First-principles data

Calculations on a surface Al atom (bonded to 6 Al, and to Cl and Ta of the adsorbate; 0.3 Å above the adsorbate-free surface's top heavy atom) beside the adsorbed product of the step TaCl5 → TaCl4* + Cl* on uncovered (111) face of aluminum (coverage 0.91 per nm²) with r2SCAN+rVV10 (remark: the product may have lower forms) yield a shortest Al–Al bond length of 2.80 angstrom, a longest Al–Al bond of 2.87 angstrom, a d(Al–Cl_ads) of 2.35 angstrom and a d(Al–Ta_ads) of 3.07 angstrom.